HSE gives Fe_Ge in Ge-I (at the measured lattice, charge -2, spin 2, about D2d symmetry, nucleus: Ge with 4 Ge at 2.45 Å, 7.99 Å from the atom with the most spin, mean of 8 alike) (remark: the isotropic part lacks core polarization) a smallest-magnitude principal value of the ⁷³Ge hyperfine tensor of -0.89 MHz, a ⁷³Ge A-tensor principal component (second largest in magnitude) of -0.89 MHz and a ⁷³Ge A-tensor eigenvalue of largest magnitude of -1.05 MHz.